Computed values

Q: What does MS1 give for Cs5CoSO2 [P4/mmm]?
A: The cell volume per atom is 36.7 A^3/atom.

Task: estimate the DFT (r2SCAN) result for SnVPt2Se8 [P2/m].
Answer: DOS within ~0.4 eV of EF 0.291 states/eV per atom, spin polarization around the Fermi energy 43.91 % and largest local magnetic moment (spin contribution) 1.622 Bohr magnetons

Task: estimate the PET-OMAD-S (machine-learned potential) result for Ti6AlPb [P-6m2] (remark: without LO-TO splitting).
Answer: highest-frequency Γ mode without LO–TO splitting 289 cm-1

Q: What does DFT (r2SCAN) give for BaVMnP2 [C2] (remark: doubtful)?
A: The calculated energy gap is 0.00 eV.